First-principles data

Compound, Space group, Theory, Remark, Result
Cs2CoP2 (cesium cobalt phosphide), #63, r²SCAN, the magnetic order is undecided, "largest local moment 1.18 μB; magnetisation μ_0M 0.00 T; absolute spin polarisation at the Fermi level 0.0 %; lowest energy among non-FM spin configurations, referenced to FM -1 meV per magnetic atom"
LiV2O4 (lithium vanadium oxide), #18, r²SCAN+U, -, crystal density 4.43 g/cm3; DOS(E_F) 0.034 per eV per atom
PtTe2Br6, P-1, r²SCAN+rVV10, -, crystal density 5.40 g/cm3; E_compound − E_competing phases 26 meV per atom; E_coh 2.60 eV/atom
CdSbAsO6, P312, HSE06, -, calculated lowest direct bandgap 4.15 eV